DFT results

Crystal	Case	Method	Adiabatic ionization energy [eV]	Adiabatic EA [eV]
gaseous CF3CO	name: trifluoroacetyl radical	B2GP-PLYP-D3(BJ)//ωB97X-D3(BJ)	8.60	1.46